Calculated properties

ωB97M-V//ωB97X-D3(BJ) predicts that the gas-phase dissociation ZnCl(O2CH)⁻ → Zn(O2CH)⁻ (rearranged) + Cl (remark: not checked against measurements) has a dissociation energy at 0 K of 3.42 eV.